Calculated properties

GGA-PBEsol predicts that PtGeSe [P213] (remark: doubtful: two programs disagree under PBEsol) has an average electron effective mass of 0.26 m_e.
GLLB-SC gives Zn4S2SeTe [P-4m2] (remark: doubtful) a directionally averaged hole effective mass (harmonic mean) of 0.489 m_e.